DFT results

Within GGA-PBEsol, NbSi4C5 in P3m1 is found to have a ΔE_f of -0.09 eV atom⁻¹.
orthorhombic Ge2SeTe in Pmc21, no. 26 (+2.4% (001) biaxial strain) was studied in rVV10 (remark: without LO-TO splitting), where its highest optical phonon frequency at Γ equals 199 cm^-1.
trigonal SSe7W4 in P3m1, no. 156 (+1% (0001) biaxial strain) was studied in PET-OMAD-S+D3(BJ) (machine-learned potential), where its E(ε) − E(0) equals 3.036 meV atom⁻¹ and its half-trace of the in-plane stress tensor (compression negative) equals 2.582 GPa.
Within MS2, tetragonal NbP in I41md, no. 109 (-2% (001) biaxial strain) is found to have an E(ε) − E(0) of 15.43 meV atom⁻¹ and a half-trace of the in-plane stress tensor (compression negative) of -7.713 GPa.
Within PET-OMat-S (machine-learned potential), Pb3ZnS4 in R-3m is found to have an elastic stiffness coefficient c11 of 42.76 GPa, an elastic stiffness coefficient c12 of 76.45 GPa, an elastic stiffness coefficient c13 of 45.00 GPa, an elastic stiffness coefficient c33 of 90.49 GPa and an elastic stiffness coefficient c44 of 18.18 GPa.
Within mBJ, cubic HfO6Pb2Ti in Fm-3m, no. 225 (uniaxial strain ∥ [110]: +1.2%) (remark: doubtful) is found to have an average electron effective mass of 1.12 m0.
Within r²SCAN, NaBiTe2 in I41/amd (+2.25% shear strain between [110] and [001]) (remark: doubtful: the cells may differ in a second way, such as a distortion that only some of them made, so their differences needn't come from the stated change) is found to have an E(ε) − E(0) of -5.071 meV atom⁻¹ and a shear component of the stress tensor of 0.076 GPa.
trigonal C3GeSi3Sn in P3m1, no. 156 (-1.2% (11-20) biaxial strain) was studied in GFN1-xTB (tight binding), where its electronic DOS in a window of about ±0.2 eV centered on the Fermi energy equals 0.129 states/eV per atom, its E(ε) − E(0) equals 3.687 meV atom⁻¹ and its half-trace of the in-plane stress tensor (compression negative) equals -3.645 GPa.